Computed values

Q: What does r²SCAN give for La3Lu4Pd2Ag3 (space group P4/mmm)?
A: The energy of formation is -0.45 eV/atom.